First-principles data

When Ru₃PbNa₂O₈ [R3m, rhombohedral] is calculated with HSE06, the calculated smallest direct gap is 1.24 eV.
When Be₃ZnO₄ [I4̄2m, tetragonal] is calculated with GW (G₀W₀@r2SCAN), the calculated smallest direct gap is 7.55 eV, the quasiparticle residue at the top of the valence band is 0.81, the quasiparticle weight at the conduction band minimum is 0.85, the calculated E_g^SOC is 7.55 eV and the calculated E_g^dir (with SOC) is 7.55 eV.
We ran HSE06 on Cs₂GeH₄ [P2₁/m, monoclinic] and found that its calculated smallest direct gap is 3.07 eV and its calculated E_g^SOC is 3.03 eV.
We ran GW (G₀W₀@r2SCAN) on W₂Ta₂O₁₁ [R3̄m, rhombohedral] and found that its calculated smallest direct gap is 4.85 eV, its quasiparticle residue at the top of the valence band is 0.75, its quasiparticle weight at the conduction band minimum is 0.81, its calculated E_g^SOC is 4.67 eV and its calculated E_g^dir (with SOC) is 4.69 eV.